DFT results

- Ni2SiO4 [Fd-3m], (111) surface, ending in half a plane of Ni over 4 O, from the bulk band edges: r2SCAN+U electron affinity (EA) 0.9 eV
- Cu3TaTe4 (copper tantalum telluride) [P-43m], (111) slab, Ta-terminated, with Te beneath, from the bulk band edges: hybrid DFT (HSE06) electron affinity (EA) 2.5 eV
- NbBr4 (niobium bromide) [C2/m], (100) slab, Br-terminated, with Br and 2 Br beneath, from the bulk band edges: hybrid DFT (HSE06) electron affinity (EA) 5.0 eV
- TmN [Fm-3m], (210) surface, ending in TmN over TmN, from the bulk band edges: DFT (r2SCAN) (remark: 4f levels left out) electron affinity (EA) 3.0 eV
- Mg3HgSe4 (magnesium mercury selenide) [P-43m], (110) slab, Mg2Se2-terminated, with MgHgSe2 beneath, from the bulk band edges: hybrid DFT (HSE06) electron affinity (EA) 4.2 eV
- hexagonal perovskite Ba5Nb4O15, (0001) slab, Ba-terminated, with 3 O beneath, from the bulk band edges: hybrid DFT (HSE06) electron affinity (EA) 1.8 eV
- Sr(H2PO2)2 [C2/c], (001) slab, HO-terminated, with O beneath, from the bulk band edges: r2SCAN+rVV10 electron affinity (EA) 1.4 eV
- Na2Ga2GeSe6 [Fdd2], (100) surface, ending in Se over Ge, from the bulk band edges: hybrid DFT (HSE06) electron affinity (EA) 4.1 eV
- Y3BiO7 [P-1], (010) surface, ending in 3 O over Y, from the bulk band edges: DFT (r2SCAN) electron affinity (EA) 4.2 eV
- Cu2NiMn3O8 [R-3m], (0001) surface, ending in half a plane of Ni over Cu, from the bulk band edges: DFT (r2SCAN) electron affinity (EA) 3.7 eV
- Gd2WO6 (gadolinium tungsten oxide) [P212121], (120) slab, terminated by half a plane of O, with half a plane of O and O beneath, from the bulk band edges: DFT (r2SCAN) electron affinity (EA) 3.2 eV
- Sr3W2O9 (strontium tungsten oxide) [C2/c], (10-2) slab, O-terminated, with O and O beneath, from the bulk band edges: hybrid DFT (HSE06) electron affinity (EA) 3.5 eV
- Ag5BiO4 (silver bismuth oxide) [P21/c], (10-1) slab, terminated by half a plane of Ag, with O, O, Ag2Bi, Ag2O4, Ag2Bi, O, O and 4 Ag beneath, from the bulk band edges: DFT (r2SCAN) electron affinity (EA) 3.2 eV
- V4Co5Sb5 (vanadium cobalt antimonide) [I-4], (110) slab, Sb-terminated, with Co beneath, from the bulk band edges: DFT (r2SCAN) electron affinity (EA) 4.0 eV
- ZnMn2O4 [I41/amd], (101) surface, ending in half a plane of Mn over Zn, from the bulk band edges: hybrid DFT (HSE06) electron affinity (EA) 2.0 eV
- Sr3InP3 (strontium indium phosphide) [Pnma], (101) slab, terminated by Sr (out of SrP), with P (out of SrP) and Sr beneath, from the bulk band edges: hybrid DFT (HSE06) electron affinity (EA) 1.5 eV